Computed values

hexagonal GaN (P6₃mc, hexagonal), B4 structure, compression ∥ [21̄1̄0], uniaxial stress state
functional: r2SCAN
remark: past the first instability in r2SCAN
(V − V_0)/V_0 at 26.8% strain in compression: -17.2 %
(V − V_0)/V_0 at 27.4% strain in compression: -17.0 %

GaAs (F4̄3m, cubic), ordered alloy with Y substituting for 1 of 8 Ga atoms, cell formula Ga₇YAs₈, SG F4̄3m, charge 0, tensile axis [111], other σ_ij = 0
functional: r2SCAN
ΔV/V_0 at 13.8% tensile strain: 7.9 %
ΔV/V_0 at 15% tensile strain: 8.9 %

cubic Si (Fd3̄m, cubic), under equibiaxial tensile strain in the (110) plane, relaxed along the normal
functional: r2SCAN
relative volume change at 0.8% biaxial strain: 1.2 %
relative volume change at 2% biaxial strain: 3.1 %
relative volume change at 4% biaxial strain: 6.5 %
relative volume change at 6% biaxial strain: 10.1 %
relative volume change at 8% biaxial strain: 13.8 %
relative volume change at 10% biaxial strain: 17.7 %

NiAl (Pm-3m), in uniaxial strain normal to (100), lateral lattice held
functional: r2SCAN
remark: run without spin, though a magnetic state lies lower at the highest stress
ΔV/V_0 at 1.2% tensile strain: 1.2 %
ΔV/V_0 at 3% tensile strain: 3.0 %
ΔV/V_0 at 6% tensile strain: 6.0 %
ΔV/V_0 at 9% tensile strain: 9.0 %
ΔV/V_0 at 12% tensile strain: 12.0 %
ΔV/V_0 at 15% tensile strain: 15.0 %

cubic C (Fd3̄m, cubic), under hydrostatic tension
functional: r2SCAN
relative volume change at 12% mean linear strain: 40.5 %
relative volume change at 14% mean linear strain: 48.2 %
relative volume change at 16% mean linear strain: 56.1 %
relative volume change at 18% mean linear strain: 64.3 %
relative volume change at 20% mean linear strain: 72.8 %
relative volume change at 22% mean linear strain: 81.6 %

cubic Rh (Fm3̄m, cubic), tensile axis ∥ [111], all other σ_ij = 0
functional: r2SCAN
remark: run without spin, though a magnetic state lies lower at the highest stress
ΔV/V_0 at 1% tensile strain: 0.6 %
ΔV/V_0 at 2.5% tensile strain: 1.5 %
ΔV/V_0 at 5% tensile strain: 3.1 %
ΔV/V_0 at 7.5% tensile strain: 4.8 %

cubic Ta (Im3̄m, cubic), uniaxial deformation normal to the (111) planes, Poisson effect suppressed
functional: r2SCAN
remark: past the first instability in r2SCAN
ΔV/V_0 at 45% tensile strain: 45.0 %
ΔV/V_0 at 48% tensile strain: 48.0 %
ΔV/V_0 at 51% tensile strain: 51.0 %
ΔV/V_0 at 54% tensile strain: 54.0 %

HfO2 (P21/c), baddeleyite structure, axes a < b < c, β = 100°, in biaxial tension in (001), equal strains in the plane, free along its normal
functional: r2SCAN
relative volume change at 6% biaxial strain: 8.2 %

TiN (Fm-3m), under a constant hydrostatic pressure of 4 GPa, in tension along [100], other stresses relaxed, stress and strain counted from the hydrostatic state
functional: r2SCAN
ΔV/V_0 at 1% tensile strain: 0.7 %
ΔV/V_0 at 2.5% tensile strain: 1.7 %
ΔV/V_0 at 5% tensile strain: 3.3 %
ΔV/V_0 at 7.5% tensile strain: 5.1 %

AlN (P6₃mc, hexagonal), ordered alloy with Ga substituting for 1 of 8 Al atoms, wurtzite-type, uncharged Al₇GaN₈ cell in space group P3m1, [0001] tensile loading with all other stresses relaxed to zero
functional: r2SCAN
ΔV/V_0 at 15% tensile strain: 12.1 %
ΔV/V_0 at 16.2% tensile strain: 13.5 %
ΔV/V_0 at 17.5% tensile strain: 14.9 %

trigonal SiO₂ (P3₁21, trigonal), α-quartz phase, (101̄0) biaxial tension with equal in-plane strains, zero out-of-plane normal stress
functional: r2SCAN
remark: past the peak, where the crystal may have given way
relative volume change at 23% biaxial strain: 35.6 %

cubic CoSi₂ (Fm3̄m, cubic), fluorite lattice, stretched by the same strain in all directions in the (110) plane, thickness free to change
functional: r2SCAN
remark: past the first instability in r2SCAN
relative volume change at 14% biaxial strain: 9.3 %
relative volume change at 14.5% biaxial strain: 8.6 %
relative volume change at 15% biaxial strain: 7.9 %
relative volume change at 16% biaxial strain: 6.4 %

Cu (Fm-3m), under a constant hydrostatic tension of 2 GPa, in tension along [111], other stresses relaxed, stress and strain counted from the hydrostatic state
functional: r2SCAN
ΔV/V_0 at 1% tensile strain: 0.5 %
ΔV/V_0 at 2.5% tensile strain: 1.3 %
ΔV/V_0 at 5% tensile strain: 2.8 %
ΔV/V_0 at 7.5% tensile strain: 4.4 %
ΔV/V_0 at 10% tensile strain: 6.1 %

cubic Al (Fm3̄m, cubic), uniaxial tension along [111] superimposed on a constant hydrostatic tensile stress of 2 GPa, other stress components relaxed, stress and strain relative to the hydrostatic state
functional: r2SCAN
ΔV/V_0 at 15% tensile strain: 9.3 %